DFT results

Q: What does DFT-r2SCAN give for Ca2BeN2 (C2/m)?
A: The volumetric mass density is 2.69 g/cm³, the formation energy with respect to competing phases is 45 meV per atom and the crystal binding energy relative to isolated atoms is 4.62 eV per atom.

Task: estimate the DFT-r2SCAN result for GaLa2NiSi2 (Imm2).
Answer: atomic volume 21.5 Å3/atom

Task: estimate the DFT-r2SCAN result for the (20-1) facet of Ag2In2Se3Te (C2).
Answer: surface formation energy 0.31 J m⁻²

Q: What does DFT-r2SCAN give for the point defect v_Al^{0} in Al2Ca2O5 (Ima2) (aluminum chemical potential at its upper limit)?
A: The formation energy E_f is 10.59 eV.

Q: What does the study of adsorption in the RPA (on RPBE's orbitals and structures) give for the (010) facet of BNiV (Cmcm)?
A: The RPA energy of atop CO relative to its most stable non-atop site is 0.03 eV.

Q: What does DFT (LDA) give for alpha-CNb2 (Pnma)?
A: The bulk elastic modulus is 249 GPa.

Q: What does DFT-r2SCAN give for C40 CrSi2?
A: The shallow-acceptor binding energy (hydrogenic effective-mass model) is 6.0 meV, the orbit radius of an acceptor-bound hole in the hydrogenic model is 22.2 Å, the E_b (hydrogenic donor) is 4.7 meV, the donor Bohr radius is 28.6 Å and the ε_static (point-charge screening) is 53.8.

Q: What does DFT-r2SCAN give for Hg2NiO6Te (R-3)?
A: The volumetric mass density is 9.58 g/cm³, the formation energy with respect to competing phases is 44 meV per atom and the crystal binding energy relative to isolated atoms is 3.31 eV per atom.

Q: What does DFT-HSE06 give for KAg2NbSe4 (Ama2)?
A: The calculated direct gap E_g^dir is 2.16 eV.

Q: What does r2SCAN+rVV10 give for GeLa6Sb2 (Amm2)?
A: The ΔE_f is -0.97 eV per atom.

Task: estimate the r2SCAN+rVV10 result for BiInTe2 (R-3m).
Answer: bulk elastic modulus 37 GPa

Q: What does r2SCAN, from the Fermi surface give for Al3OsTa2 (P63/mmc)?
A: The ⟨ω_p⟩ is 3.49 eV.